Simulation summary

chalcopyrite BCuS$_2$, (001) plane strained biaxially by +1% by DFT (PBEsol) (remark: doubtful) → lattice strain Δd/d$_0$ of the (001) planes -1.179 %
BaBiSr (space group No. 139), (001) plane strained biaxially by -2% by DFT (PBEsol) → lattice strain Δd/d$_0$ of the (001) planes 0.976 %
As$_3$Ga$_2$In (space group No. 119), (001) plane strained biaxially by +0.8% by DFT (PBEsol) → lattice strain Δd/d$_0$ of the (001) planes -0.774 %
K2NiF4-type distrontium ruthenate, (001) plane strained biaxially by -1.6% by DFT (PBE) → lattice strain Δd/d$_0$ of the (001) planes 1.013 %